First-principles data

When ML PtSe2 atop polar ML CuBiP2Se6 (√3×√3-on-1×1 heterostructure, rotation angle θ = 30°, misfit strain in the polar layer, which is polarized away from the PtSe2 on its Cu-free side) is calculated with optB86b-vdW (remark: not checked against measurements), the valence band maximum relative to the vacuum above is -5.730 eV and the conduction band minimum relative to the vacuum above is -4.633 eV.